Simulation summary

compound	symmetry	functional	volume [Å^3/atom]
NbOTe	Pmn2$_{1}$	PET-OMat-S (machine-learned potential)	18.5
BaCuH$_{3}$	Pm$\bar{3}$m	DFT (PBEsol)	11.6